Computed values

| crystal | space group | system | method | remark | result |
|---|---|---|---|---|---|
| Pnma Ni2Si(101) on P63/mmc WS2(0001) | - | - | r²SCAN+rVV10 with HSE06 band edges | this method failed a lab check: a barrier's change between two metals on one substrate | electron Schottky barrier 0.648 eV; hole Schottky barrier 0.856 eV |
| film of ZrTe3(001) (P2_1/m) on Y3Al5O12(100) (Ia-3d) | - | - | r²SCAN+rVV10 with HSE06 band edges | this method failed a lab check: a barrier's change between two metals on one substrate | electron Schottky barrier 3.02 eV; hole Schottky barrier 3.23 eV |
| Rb2PtS2(011) (Immm) with a Ti(10-10) (P6_3/mmc) overlayer | - | - | r²SCAN+rVV10 | - | shortest interfacial contact distance 2.35 Å; dipole-induced potential shift at the interface 2.77 eV |
| film of CoPt(100) (P4/mmm) on Al2O3(100) (C2/m) | - | - | r²SCAN+rVV10 with HSE06 band edges | this method failed a lab check: a barrier's change between two metals on one substrate | electron Schottky barrier 2.44 eV; hole Schottky barrier 4.20 eV |
| In0.6875Al0.3125As0.6875P0.3125/InP grown on InP(001) | - | - | HSE06+SOC | - | electron barrier from In0.6875Al0.3125As0.6875P0.3125 into InP -0.103 eV; hole barrier from In0.6875Al0.3125As0.6875P0.3125 into InP 0.179 eV; theoretical Eg(In0.6875Al0.3125As0.6875P0.3125) 1.31 eV; theoretical Eg(InP) 1.38 eV |
| CaGa2As2(10-14) (R-3m) with a CuAlS2(110) (I-42d) overlayer | - | - | r²SCAN+rVV10 | - | ideal work of separation (W_sep) 0.566 J/m²; shortest interfacial contact distance 2.32 Å; dipole-induced potential shift at the interface 1.31 eV |
| Fddd TiSi2(111) on P-4m2 CdZnTe2(100) [zincblende (110)] | - | - | r²SCAN+rVV10 | - | shortest interfacial contact distance 2.56 Å; dipole-induced potential shift at the interface -0.0292 eV |
| GeAsSe(001) (Pnna) with a Cu(100) (Fm-3m) overlayer | - | - | r²SCAN+rVV10 | - | shortest interfacial contact distance 2.41 Å; dipole-induced potential shift at the interface -0.0639 eV |
| F-43m BAs(110) on P213 RuSi(110) | - | - | r²SCAN+rVV10 with HSE06 band edges | - | hole barrier from BAs into RuSi -0.397 eV; electron barrier from RuSi into BAs 0.661 eV |
| film of TaO2(100) (P4_2/mnm) on ZrSe2(0001) (P-3m1) | - | - | r²SCAN+rVV10 with HSE06 band edges | this method failed a lab check: a barrier's change between two metals on one substrate | electron Schottky barrier 0.186 eV; hole Schottky barrier 0.660 eV |
| ZnC4H2O4·2H2O | P2_1/c, #14 | - | r²SCAN+rVV10 | - | formation enthalpy -0.92 eV per atom |
| F-43m GaP(110) on Fm-3m GeTe(100) | - | - | r²SCAN+rVV10 | - | ideal work of separation (W_sep) 0.565 J/m²; shortest interfacial contact distance 2.43 Å; dipole-induced potential shift at the interface 0.291 eV |
| BaZnO2 | P3121 | (01-12) surface | r2SCAN | - | IP 4.48 eV |
| InGaZnO4(11-20) (R3m) covered by Bi2Te2Se(0001) (R-3m) | - | - | r²SCAN+rVV10 with HSE06 band edges | - | hole barrier from Bi2Te2Se into InGaZnO4 1.12 eV; electron barrier from InGaZnO4 into Bi2Te2Se -1.57 eV |
| CaF2(110) (Fm-3m) with a TiN(100) (Fm-3m) overlayer, fit 2 | - | - | r²SCAN+rVV10 | - | shortest interfacial contact distance 2.16 Å; dipole-induced potential shift at the interface 1.30 eV |
| NbAu2(10-10) (P6/mmm) with an YSi2(11-20) (P6/mmm) overlayer, fit 4 | - | - | r²SCAN+rVV10 | - | ideal work of separation (W_sep) 3.00 J/m²; shortest interfacial contact distance 2.42 Å; junction contact potential -0.213 eV |